Formula; Symmetry; System; Theory; Remark; Strain-induced change in total energy [meV per atom]; Average in-plane stress (tensile positive) [GPa]
trigonal ordered SnS0.6Se1.4; P3m1, no. 156; +3% biaxial strain in the (0001) plane; SevenNet-0+D3(BJ) (machine-learned potential); doubtful: it relaxed to a cell whose proportions differ from the given one's by over 8%; 12.87; 2.784